Computed values

MgZrIrAl [F-43m, no. 216], (1 1 0) face, 4.5 Å thin film
functional: PET-MAD-S 1.6 (machine-learned potential)
surface energy γ: 1.27 J m⁻²

V7Al [R-3m], Zn substituting for Al, 1 in 4
functional: vdW-DF2
density of electronic states g(E) within roughly 0.4 eV on either side of the Fermi level: 1.327 states/eV per atom

NbCu2 [I4/mmm, no. 139], (1 0 0) face, 4.1 Å thin film
functional: r2SCAN+SOC
workfunction: 4.27 eV

SrAgAl2Si [Imm2, no. 44], (0 1 0) face, 6.6 Å thin film
functional: HSE12s
computed energy gap: 0.00 eV